crystal	space group	case	theory	remark	result
HfC (hafnium(IV) carbide)	Fm-3m, no. 225	dissolved In, Δμi ≤ 0 and vacancy E_f ≥ 0 as the only bounds on the rich limits, no limits from other compounds	r2SCAN	this method missed its lab check	equilibrium activation energy for diffusion by the C vacancy mechanism, relative to its most stable site (Hf-rich limit) 3.63 eV; activation energy for C-vacancy-mediated diffusion at equilibrium under C-rich conditions, referenced to the most stable site 7.92 eV
ZrC (zirconium(IV) carbide)	Fm-3m, no. 225	dissolved Sn, Δμi ≤ 0 and vacancy E_f ≥ 0 as the only bounds on the rich limits, no limits from other compounds	optB86b-vdW on r2SCAN geometries	the same calculation in r2SCAN missed its lab check	equilibrium activation energy for diffusion by the C vacancy mechanism, relative to its most stable site (Zr-rich limit) 2.99 eV; activation energy for C-vacancy-mediated diffusion at equilibrium under C-rich conditions, referenced to the most stable site 5.91 eV